Calculated properties

HSE06 + one-dimensional multiphonon theory predicts that W incorporated on the Hf sublattice (W_Hf) in monoclinic HfO2 (P2_1/c, no. 14) (spin-polarized, total moment 0 μB at charge state +2 and 1 μB at charge state +1) (remark: from an extrapolated curve; other routes probably dominate; such values missed their lab check badly, and real capture can be far faster) has a direct multiphonon-emission cross section for conduction-band electron capture at 300 K, q = +2 of 4.6e-22 cm², a direct multiphonon-emission cross section for conduction-band electron capture at 150 K, q = +2 of 1.1e-22 cm², a direct multiphonon-emission cross section for conduction-band electron capture at 450 K, q = +2 of 4.1e-21 cm², a nonradiative electron capture coefficient at 300 K, direct multiphonon emission, for a center initially in charge state +2 of 4.3e-15 cm³/s and an activation energy of the electron capture cross-section near 300 K, charge state +2 of 0.11 eV.